First-principles data

According to WC, the (100) surface of orthorhombic MnZn2N3 (Cmc2_1, #36) (4.7 Å thick) (remark: not the ground state) has a magnetization M of 0.30 Bohr magnetons per atom.
According to r2SCAN+SOC, the point defect Te_P in orthorhombic Ba5SbP2 (Fmmm, #69) (1/8 substitution) (remark: doubtful: it includes the strain energy of another functional's geometry) has a substitution energy E_sub of -0.44 eV.
According to HSE06, monoclinic Sn2SiSeS3 (Cm, #8) has an avg. NN distance (Se) of 2.322 Å and an avg. NN distance (S) of 2.114 Å.
According to r2SCAN, the (100) surface of PbO2 (I4/m) (11.2 Å film) has a calculated direct band gap of 0.439 eV.
According to HSE06, the point defect N_P (site 4 of 4) in trigonal In3Al3P4As2 (P3m1, #156) (1/12 substitution) has a substitution energy E_sub of 0.74 eV.
According to r2SCAN, orthorhombic CuIrGeS4 (Imma, #74) has a lattice parameter a of 6.987 Å, a length of lattice vector b of 7.112 Å and a length of lattice vector c of 9.808 Å.
At the r2SCAN level, the (010) surface of orthorhombic Ta3W2C5 (Immm, #71) (4.4 Å thick) shows a mean nearest-neighbor separation of 2.147 Å, a film thickness t from the outermost nuclear positions of 2.550 Å and a shortest interatomic distance of 2.109 Å.
According to PET-OMat-S (machine-learned potential), the (11-20) surface of rhombohedral Sc4IrCu2In (R-3m, #166) (9.3 Å thick) has an E_surf of 1.12 J m-2.